* clean Ge(100)-p(2×2) with buckled dimers, reaction Ge2H6 → GeH3* + GeH3*, lateral cell area: 1.28 nm²: HSE06-D3(BJ)//r2SCAN+rVV10 (remark: r2SCAN+rVV10 missed its lab check on barriers; a lower path may exist) activation energy from the adsorbed state 1.01 eV, ΔE_TS (vs. separated reactants) 0.21 eV
* β-Si₃N₄(101̄0) with a mixed termination of 4.5 NH₂ nm⁻² and 4.5 NH nm⁻², etch step (*N)3Si(NH2) + HF(g) + HF(g) → (*N)2SiF(NH2) + *NH + HF(g) (HF breaking the Si-N back bond, with a second HF as the proton's relay), periodic slab with a lateral area of 1.32 nm²: rev-vdW-DF2//r2SCAN+rVV10 (remark: r2SCAN+rVV10 missed its lab check on barriers; a higher saddle may lie on the way; a lower adsorbed state, with the proton already passed, may exist; a lower path may exist; a proton is already shared or passed in the adsorbed state; the saddle covers only a later part of the step) activation barrier relative to the adsorbed reactants 1.96 eV